First-principles data

4H-carborundum, Hf_{C}, 4H polytype, hexagonal C site, charge state +2, Hf relaxed off-center, resembling a vacancy-interstitial pair, free-carrier scattering neglected, defect concentration 1×10²⁰ cm⁻³
functional: r2SCAN + T-matrix and Boltzmann transport
remark: this method missed its lab check on dopants that give free carriers; the defect's scattering is probably a little low
lattice thermal conductivity at 300 K (perpendicular to c): 96.2 W/(m K)
lattice thermal conductivity at 300 K (along c): 89.9 W/(m K)